DFT results

When a 2D sheet of WTaSe4 (Pmma) (1-layer-thick film) is calculated with rVV10, the density of states within about 0.2 eV of the Fermi level is 0.572 states/eV per atom.
We ran DFT-PBEsol on a (11-20) film of BaRhTeO6 (about 8 Å thick (on the ordered crystal's own axes)) and found that its density of states within about 0.2 eV of the Fermi level is 0.219 states/eV per atom, its spin polarisation near the Fermi level is -88.12 % and its largest spin moment on one atom is 0.566 μB.
When a (001) slab of Co2TaB4 (Immm) (18.5 Å thin film) is calculated with DFT-PBEsol, the density of states within about 0.2 eV of the Fermi level is 0.407 states/eV per atom.
When the (101) surface of Pt5Al (P4/mmm) (10.8 Å film) is calculated with LDA+SOC, the density of states within about 0.2 eV of the Fermi level is 0.899 states/eV per atom.
We ran DFT-HSE06 on a (101) slab of MoV8 (I4/mmm) (5.6 Å thin film) and found that its density of states within about 0.2 eV of the Fermi level is 0.729 states/eV per atom.
When a (100) slab of MnMgGe (P4/nmm) (9.6 Å thin film) is calculated with DFT-r2SCAN, the density of states within about 0.2 eV of the Fermi level is 0.488 states/eV per atom, the spin polarisation near the Fermi level is -21.82 % and the largest spin moment on one atom is 3.519 μB.
When a (110) thin film of Y5Te (around 13 Å in thickness) is calculated with DFT (LDA), the density of states within about 0.2 eV of the Fermi level is 1.414 states/eV per atom.
We ran DFT-r2SCAN on a (110) slab of Rh2WMg (P4/mmm) (10.1 Å thin film) and found that its density of states within about 0.2 eV of the Fermi level is 0.579 states/eV per atom.
When BiRh2La2 (P4/mbm) is calculated with DFT-PBEsol (remark: doubtful), the density of states within about 0.2 eV of the Fermi level is 0.712 states/eV per atom.
We ran DFT-r2SCAN on the (100) surface of V9W (P21/m) (14.0 Å film) and found that its density of states within about 0.2 eV of the Fermi level is 1.328 states/eV per atom.
We ran DFT-HSE06 on AlCr2 (P-3m1) and found that its density of states within about 0.2 eV of the Fermi level is 0.419 states/eV per atom and its mean Fermi velocity is 5.781 10⁵ m/s.
We ran DFT (LDA) on a (111) thin film of SnCu3 (around 9 Å in thickness) and found that its density of states within about 0.2 eV of the Fermi level is 0.421 states/eV per atom.